Simulation summary

With r2SCAN+rVV10, we obtain for the etch step (*Ge)2GeF2 + HF(g) + HF(g) → (*Ge)GeF3 + *GeH + HF(g) (HF breaking the Ge-Ge back bond, with a second HF as the proton's relay; once the site has reacted with 1 HF) on hydrogen-passivated Ge(100)-2×1 surface with one hydrogen atom on each dimer atom (simulation cell of 1.28 nm²) (remark: its k-points omit Γ, so the gap may be too wide) a vacuum-aligned HOMO level of the starting slab of -5.26 eV, a lowest unoccupied orbital energy of the initial slab on the absolute vacuum scale of -3.79 eV and a highest occupied eigenvalue of the reacted slab, referenced to the vacuum level, with no gas-phase products present of -5.48 eV.
With PBEsol, we obtain for the band of the scissor of CH2 bonded to C and O (3 modes per cell) at the reacting site after the step O-H* + Hf(OEt)4 → O-Hf(OEt)3* + EtOH on α-cristobalite SiO2(101) with 4.9 single silanols per nm² (1.6 nm² cell) (remark: not checked against measurements; the product may have lower forms) an absolute IR intensity A per cell (E-field perpendicular to the surface) of 3.5 km/mol.
With r2SCAN on HSE06 geometries, we obtain for Ru on Ti's site in tetragonal SrTiO3 [I4/mcm] (charge -1, spin 1/2, about C4h symmetry, nucleus: Ru with 6 O at 1.99 to 2.03 Å, part of the defect and with the most spin) (remark: some of the distortion may be the host's own) a N↑ − N↓ in the atom's Voronoi cell of 0.776 electrons.
With r2SCAN, we obtain for (111) cleavage with Pt replacing Rh atoms at the fracture plane in cubic Rh (elemental rhodium) [Fm3̄m, no. 225] (platinum sheet concentration 4.0/nm², equivalent to 1 in every 4 primitive planar cells, neutral supercell, split at an interlayer distance of 2.19 Å) (remark: r2SCAN probably overstates the clean faces' magnetism) an energy per unit area to pull the two half-crystals rigidly apart by 0.25 Å of 0.442 J/m², an energy per unit area to pull the two half-crystals rigidly apart by 0.45 Å of 1.079 J/m², an energy per unit area to pull the two half-crystals rigidly apart by 0.65 Å of 1.727 J/m², an energy per unit area to pull the two half-crystals rigidly apart by 0.9 Å of 2.432 J/m², an energy per unit area to pull the two half-crystals rigidly apart by 1.4 Å of 3.396 J/m² and an energy per unit area to pull the two half-crystals rigidly apart by 2.2 Å of 4.059 J/m².
With r2SCAN, we obtain for Mo-substituted ZnO (P63mc, Zn-site dopant fraction 1.39%, dopant density 5.9×10²⁰ cm⁻³) (neutral dopants in a periodic supercell, lattice constants fixed at the undoped r2SCAN values, 3m site symmetry, without SOC) (remark: not checked against measurements) an average energy above EV of the second-lowest majority-spin Mo d-derived level in the CB of 3.78 eV, a second-lowest majority-spin Mo d resonant band minimum in the conduction band relative to the VBM of 3.55 eV, an upper band edge of the 2nd-lowest Mo d level (majority spin) in the CB above the VB edge of 4.10 eV, a filling of the second-lowest majority-spin Mo d level in the conduction band of 0.0 % and a Mo weight of the second-lowest majority-spin Mo d level in the CB of 37 %.
Calculations on an ordered monolayer of the phosphonic acid C12H24F3O3P (R-PO(OH)2 → RPO3H* + H*, R = 12,12,12-trifluorododecyl, H* on a surface anion) on bare (101̄0)-oriented AlN surface (coverage 2.59 molecules nm⁻², 2 per surface cell) with r2SCAN+rVV10 on rev-vdW-DF2 geometries (remark: this kind of calculation missed its lab check; such changes were mostly too negative; protons moved, so the layer isn't quite the equation's product) yield a work function change upon coating (vacuum level shift, no band bending) of 1.59 eV.
With PBEsol, we obtain for 16-formula-unit rock-salt MgO supercell with 2 Ga_Mg and 1 V_Mg (most stable configuration found, fully relaxed, I4/mmm symmetry, pseudocubic a ≤ b ≤ c) (remark: the same calculation in r2SCAN+rVV10 missed its lab check) a wavenumber of the soft transverse optical phonon polarised along a of 351 cm^-1, a polar soft-mode frequency ωSM along b of 351 cm^-1, a soft-mode frequency (E ∥ c) of 150 cm^-1, a proportion of the ionic dielectric response along a arising from the soft phonon of 0.16, a fractional soft-mode contribution to ε_ion along b of 0.16 and a relative weight of the soft mode in the phonon part of the permittivity (E ∥ c) of 0.37.
With r2SCAN, we obtain for substitutional N on the As site at the B-core 30° Shockley partial in cubic BAs (boron monoarsenide) [F4̄3m, no. 216] (Burgers vector 1/6⟨112⟩, line along ⟨110⟩, glide plane (111), core structure: glide set, with its core atoms paired along the line, one defect per 13.5 Å of line) a nearest-neighbor distance of N in bulk, q = 0 of 1.72 Å, a Löwdin charge of N in the bulk, charge state 0 of -0.29 e and a ΔV_rel (bulk, q = 0) of -18.4 Å3.
With r2SCAN, we obtain for an O atom (bonded to 4 In; 2.90 Å from the defect) at an O vacancy (charge +2; the missing O was bonded to 3 In; nearest metals In at 1.8 Å, In at 2.1 Å, In at 2.5 Å, In at 3.3 Å and Ga at 3.3 Å) in amorphous In-Ga-O with In:Ga = 2:1 (remark: not checked against measurements; a learned potential made the glass; includes a lasting rearrangement of the glass; without the cell's charged background, about 0.2 eV higher per unit of positive charge; with the core hole its sign may differ) an initial-state O 1s core-level binding energy shift relative to the O average in the defect-free film of 0.14 eV and an initial-state chemical shift of the O 1s XPS binding energy from the same atom's defect-free value of 0.03 eV.
With RPBE//rev-vdW-DF2, we obtain for the reaction HCOOH* → CHOH* + O* on Ru(10-15) precovered with 2.2 tmm per nm² (1.35 nm² cell, tmm: trimethylenemethane) (remark: the layer rearranges into a lower form than its reference; the layer has a lower arrangement that the search missed; counts from the reactant's rearranged layer; the search may have missed a lower arrangement of the layer) an activation barrier for the back reaction starting from separately adsorbed products of 1.39 eV.
Calculations on an In atom (bonded to 6 O at 2.11 to 2.31 Å) in amorphous In-Zn oxide (In:Zn = 1:5) (defect-free, quenched sample 6) with LAK on r2SCAN geometries (remark: such values missed their lab check, which had only other elements; a learned potential made the glass) yield a ¹¹⁵In nuclear quadrupole coupling constant (C_Q) of 188 MHz.
With RPBE//rev-vdW-DF2, we obtain for the SiCl₄/NiSi(111) adsorption system (Ni/Si-terminated, 2.6 PF₃/nm² preadsorbed) (in-plane cell area 1.16 nm²) (remark: the same calculation in rev-vdW-DF2 missed its lab check on clean surfaces) an E_ads (negative if bound) of 0.28 eV and an adsorption energy relative to that on the clean surface (positive = destabilized) of 0.04 eV.